Computed values

| Crystal | Symmetry | Case | Theory | Remark | Result | observed |
|---|---|---|---|---|---|---|
| rhombohedral WTi₃C₄ | R3̄m | B(C) center (next to 6 Ti), 25% B | PBE | - | density of electronic states g(E) within roughly 0.4 eV on either side of the Fermi level 0.374 states/eV per atom | - |
| 2H-zinc selenide | - | (112̄0)-oriented surface, 8.0 Å film | r2SCAN | - | electron affinity χ 3.45 eV | ZnSe (F-43m): electron affinity 4.09 eV (approximate value) |
| CdZnS2 | R3m | (11-20) surface, 5.9 Å film | PBE | - | electron affinity χ 3.81 eV | - |
| orthorhombic ordered Hf₀.₅Zr₀.₅O₂ | Pmmn | Hf(Zr)× center, 48-atom cell | PBE | - | mean outward NN displacement Δr around the defect -0.006 angstrom; largest displacement of a host atom 0.011 angstrom | - |
| tetragonal ordered ZrSn₀.₅Si₀.₅O₄ | I4̄m2 | - | PBEsol | doubtful: it includes the strain energy of another functional's geometry | formation energy -2.75 eV atom⁻¹ | - |
| monoclinic Ta₂O₅ (tantalum pentoxide) | Cm | - | r2SCAN | - | avg. distance from Ta to its 5 NNs 1.976 angstrom | - |
| ordered PbS₀.₅Se₀.₅ | - | 2D form | LDA | doubtful | ionisation energy 4.60 eV | - |
| orthorhombic V₂HfTa₂C₅ | Immm | (010)-oriented surface, 6.6 Å film | PBEsol | - | mean nearest-neighbor separation 2.097 angstrom; separation of the film's two opposite outermost atomic planes 4.575 angstrom; minimum distance between any two atoms 1.937 angstrom | - |
| monoclinic AlNbN₂Br₂ | Pm | 2D form, 1 layer | r2SCAN | doubtful | ionisation energy 5.75 eV | - |
| YScInN3 | - | (010) film, about 7 Å thick (on the ordered crystal's own axes) | HSE06 | - | ionisation energy 4.47 eV | - |
| TaNb3 | Fm-3m | (110) surface, 7.0 Å film | PBE | - | electron work function 4.64 eV | - |
| monoclinic CuNi₃I₈ | C2/m | - | LDA | - | net spin moment 0.40 μB per atom | - |
| γ-copper(I) iodide | F4̄3m | S(I) center, 1 in 16 | r2SCAN | - | lattice constant a 5.968 angstrom; doped-site bond distance d_avg, averaged over the 4 nearest neighbours 2.196 angstrom; volume change per atom -2.491 % | - |
| rhombohedral Si₂CGe | R3m | Fᵢ× center, 28-atom cell, from the pure elements | RPBE | doubtful: it includes the strain energy of another functional's geometry | formation energy E_f -3.42 eV | - |
| rhombohedral ordered ZnS₀.₆Se₀.₄ | R3m | (112̄0)-oriented surface, 5.8 Å film | PBEsol | - | ionisation energy 6.00 eV | - |
| GeSb2Te4 | R3m | sheet, 1 layer | r2SCAN+rVV10 | doubtful | electron affinity χ 4.72 eV | - |
| monoclinic niobium ditelluride | - | - | PBEsol | - | minimum distance between any two atoms 2.660 angstrom | - |
| tetragonal BaCu₂O₂ | I4₁/amd | - | PBE+U | - | hole conductivity effective mass (directional harmonic mean) 0.998 m₀ | - |
| monoclinic Zn₅HgS₆ | Pm | - | PBEsol | - | crystallographic density D_x 4.938 g/cm^3; mean nearest-neighbor separation 2.333 angstrom; lattice constant a 6.675 angstrom; lattice constant b 3.838 angstrom; c-axis lattice parameter 9.449 angstrom; conventional unit cell angle β 90.16 ° | - |
| Ag3Cu3Sn2 | Pm | - | r2SCAN | - | lattice constant a 5.033 angstrom; lattice constant b 4.544 angstrom; c-axis lattice parameter 5.770 angstrom | - |
| BeTe | F-43m | (110) surface, 9.9 Å film | PBEsol | - | ionisation energy 5.28 eV | - |
| ScIn2AlO6 | Cm | - | MACE-MPA-0 (machine-learned potential) | - | maximum zone-centre vibrational frequency of the computational cell 672.5 cm⁻¹ | - |
| Ga3AlSb4 | P3m1 | As substituting for Sb (site 1 of 4), 1 in 16 | MACE-MPA-0 (machine-learned potential) | - | substitution energy -0.21 eV | - |
| trigonal In₂GaP₃ | P3m1 | V(Ga)× center, 24-atom cell | PBEsol | - | mean outward NN displacement Δr around the defect -0.164 angstrom; largest displacement of a host atom 0.497 angstrom | - |